DFT results

ordered ZrS$_{1.75}$Se$_{0.25}$ (Cm, #8), 2D form, 1 ML
functional: TASK
ionisation energy: 6.76 eV

tin selenide (SnSe) (P2$_1$/m, #11)
functional: LDA
remark: doubtful: the gap is so narrow that the bands may be crossed or inverted
computed E$_g$: 0.11 eV
experiment: SnSe (B29, Pnma): band gap = 0.88 eV

AlGaScN$_3$ (Cmc2$_1$, #36), neutral Ga-on-Sc antisite defect, 24-site supercell
functional: HSE06
computed widest gap in the density of states around E$_F$: 3.954 eV
computed E$_{LUMO}$ − E$_{HOMO}$: 3.954 eV

B2 nickel monoaluminide (Pm$\bar{3}$m, #221)
functional: optB86b-vdW
N(E) within ~0.4 eV of E$_F$: 0.439 states/eV per atom

Pt3NiAl5 (P3m1), Pb substituting for Al (site 4 of 5), 1 in 20
functional: r2SCAN
N(E) within ~0.4 eV of E$_F$: 0.501 states/eV per atom

CoSc$_2$SiGe (C2/m, #12)
functional: r2SCAN
N(E) within ~0.2 eV of E$_F$: 0.578 states/eV per atom

Al$_5$Ag$_3$ (Cm, #8)
functional: EAM (force field)
G$_H$: 29.31 GPa
polycrystalline Young's modulus (Hill): 80.04 GPa
Voigt-Reuss-Hill Poisson ratio ν$_{VRH}$: 0.365
longitudinal wave speed c$_L$ in a polycrystal: 4.917 km/s
isotropic aggregate V$_S$: 2.266 km/s
θ$_D$^el: 297.5 K

SrSbO$_2$Cl (Cmcm, #63)
functional: HSE06
unit cell dimension a: 5.681 Å
lattice constant b: 12.23 Å
c: 5.444 Å
volumetric mass density: 4.861 g cm⁻³
⟨d$_{NN}$⟩: 2.376 Å
shortest interatomic distance d$_{min}$: 2.074 Å

PdTa (P4/nmm, #129)
functional: HSE06
computed E$_g$: 0.00 eV

orthorhombic europium(III) fluoride (010) surface, slab thickness = 10.5 Å
functional: HSE06
remark: doubtful
EA: 5.68 eV

Zn$_6$Mg$_2$S$_2$Te$_5$I (Cm, #8), middle dopant–dopant configuration
functional: HSE06
remark: doubtful
computed widest gap in the density of states around E$_F$: 1.778 eV

TaNb2AlB8 (P6/mmm), C substituting for B (site 2 of 2), 1 in 32
functional: HSE06
substitutional energy: 2.05 eV